Computed values

Crystal	Case	Functional	Remark	Energy with respect to surface-adsorbed H [eV]
subsurface interstitial H under the Mo(100) surface	the most weakly bound atom of an adsorbed layer of 15.1 H atoms/nm² (12 per cell), with the others left on the surface, most stable site 2.15 to 4.3 Å deep	rev-vdW-DF2	this method missed its lab check on pure metals	1.14
subsurface H interstitial in Si-terminated h-MoSi2(10-11)	the most weakly bound atom of an adsorbed layer of 9.8 H atoms/nm² (7 per cell), with the others left on the surface, most stable site up to 2.15 Å deep	rev-vdW-DF2	this method missed its lab check on pure metals	1.14
H in a subsurface interstitial site below the mixed Si–Ti terminated (131) face of C54-phase TiSi2	axes a < b < c, the most weakly bound atom of an adsorbed layer of 9.5 H atoms/nm² (7 per cell), with the others left on the surface, most stable site 2.15 to 4.3 Å deep	BEEF-vdW on rescaled rev-vdW-DF2 geometries	the same calculation in rev-vdW-DF2 missed its lab check on pure metals	0.81